DFT results

C_Si–H complex near the interface between SiO2 and the polar faces of 4H-SiC, 1.4 Å into the 4H-SiC from interface 2, the C face, (000-1), of 4H-SiC against SiO2; HSE (remark: one site in one model; its depth differs with its charge; this method missed its lab check); A_iso(C-13) at the site of maximum spin density, q = +2: 129.0 MHz